{"compound": "overlayer of SiH on Si-terminated Mo₃Si(110)", "system": "A = 1.35 nm²", "method": "RPBE//rev-vdW-DF2", "remark": "not checked against measurements", "mean formation energy per adsorbate (14.0 per nm², against SiH4(g) and H2(g)) [eV]": 0.12}
{"compound": "MoO₂Cl₂ adsorbed on OH/H₂O-terminated GaN(0001), 3 OH and 1 H₂O per 4 top Ga atoms", "system": "molecular adsorption, coverage 0.95 nm⁻²", "method": "r2SCAN+rVV10", "remark": "the slab has an unscreened polarization field; the surface is metastable, as it has a lower form; a bond of the surface opens", "net Bader charge on the adsorbate [e]": -0.42, "vacuum level shift on adsorption [eV]": 0.71}